With rev-vdW-DF2, we obtain for H(ads) on Rh(111) predosed with Cl to 4.0 atoms per nm² (1.01 nm² cell) a shortest bond from adsorbate H to surface Rh of 1.83 Å.